First-principles data

When Ag4F3 (space group No. 164) is calculated with RPBE (remark: relaxed again to an a axis 8% longer than its try's), the RPBE adsorption energy of H is 0.57 eV. We ran r2SCAN on Ni14Cu10Ag3 (space group No. 164) (remark: the magnetic order is undecided) and found that its site magnetic moment (max.) is 0.53 Bohr magnetons, its volume magnetization μ_0M is 0.23 T, its magnitude of the spin polarisation of the Fermi-level density of states is 50 % and its ferromagnetic stabilization energy relative to the lowest competing magnetic order is -1 meV per magnetic atom. When CsTi21AlSn6Bi4 (space group No. 38) is calculated with r²SCAN+rVV10, the crystal density is 6.46 g cm⁻³, the energy relative to the most stable decomposition products is 44 meV per atom, the crystal binding energy relative to isolated atoms is 4.54 eV atom⁻¹ and the DOS at the Fermi level is 0.72 per eV per atom. We ran PBEsol on Y5CuAgBi (space group No. 69) and found that its heat of formation is -0.41 eV atom⁻¹. When TaCoB (space group No. 62) is calculated with r2SCAN, the shear elastic modulus is 176 GPa and the modulus of elasticity in tension is 439 GPa. When Rb2CaCdF6 (space group P4/mbm) is calculated with r2SCAN, the shear elastic modulus is 22 GPa and the modulus of elasticity in tension is 59 GPa. We ran r2SCAN on the (112) surface plane of Ti4WGe3 (space group No. 140) and found that its specific surface energy is 2.09 J m-2. We ran r²SCAN+U on Ni3V2O8 (space group No. 166) and found that its shear elastic modulus is 69 GPa and its modulus of elasticity in tension is 179 GPa. We ran r²SCAN+rVV10 on Tl2ThTe3 (space group P63/mcm) and found that its shear elastic modulus is 14 GPa and its modulus of elasticity in tension is 36 GPa. We ran r²SCAN+rVV10 on beta-MgMoO4 (space group No. 12) and found that its crystal density is 3.85 g cm⁻³, its energy relative to the most stable decomposition products is 18 meV per atom and its crystal binding energy relative to isolated atoms is 5.71 eV atom⁻¹. When KAu3Ga4 (space group No. 123) is calculated with r2SCAN, the net spin moment is 0.00 μB per atom. When CsSr2LaRu4Ir4Si4As4 (space group No. 123) is calculated with r2SCAN, the crystal density is 8.52 g cm⁻³, the energy relative to the most stable decomposition products is 27 meV per atom, the crystal binding energy relative to isolated atoms is 5.43 eV atom⁻¹ and the DOS at the Fermi level is 0.40 per eV per atom.